Computed values

crystal & case & method & remark & result \\
\hline
dimerized Si(100)-(2×1) with one terminal Si-F bond per dimer atom & etch step (*Si)2SiF2 + HCl(g) → (*Si)SiClF2 + *SiH (HCl breaking the Si-Si back bond; once the site has reacted with 1 F2), 1.18 nm² cell & transition-state theory on r2SCAN+rVV10 & this method missed its lab check on barriers & log10 of the rate of crossing the barrier in s⁻¹ (from the gas at 1 Torr, per free site, 25 °C) -20.8; log10 of the rate of crossing the barrier in s⁻¹ (from the gas at 1 Torr, per free site, 250 °C) -10.6; log10 of the rate of crossing the barrier in s⁻¹ (from the gas at 1 Torr, per free site, 600 °C) -5.0; log10 of the rate constant of crossing the barrier in s⁻¹ (from the adsorbed state, 25 °C) -14.8; log10 of the rate constant of crossing the barrier in s⁻¹ (from the adsorbed state, 250 °C) -3.4 \\
α-quartz SiO2(0001) with 9.7 geminal silanols per nm² & etch step (*O)2SiF2 + PF5(g) → (*O)SiF3 + *OPF4 (PF5 breaking the Si-O back bond), 1.44 nm² cell & transition-state theory on HSE06-D3(BJ)//r2SCAN+rVV10 & r2SCAN+rVV10 missed its lab check on barriers & log10 of the rate of crossing the barrier in s⁻¹ (from the gas at 1 Torr, per free site, 25 °C) -48.9; log10 of the rate of crossing the barrier in s⁻¹ (from the gas at 1 Torr, per free site, 250 °C) -28.3; log10 of the rate of crossing the barrier in s⁻¹ (from the gas at 1 Torr, per free site, 600 °C) -17.2; log10 of the rate constant of crossing the barrier in s⁻¹ (from the adsorbed state, 25 °C) -43.7; log10 of the rate constant of crossing the barrier in s⁻¹ (from the adsorbed state, 250 °C) -20.8; log10 of the rate constant of crossing the barrier in s⁻¹ (from the adsorbed state, 600 °C) -8.6 \\